At the DFT (PBEsol) level, a sheet of CaMnCl4 shows a maximum local spin moment of 4.458 Bohr magnetons.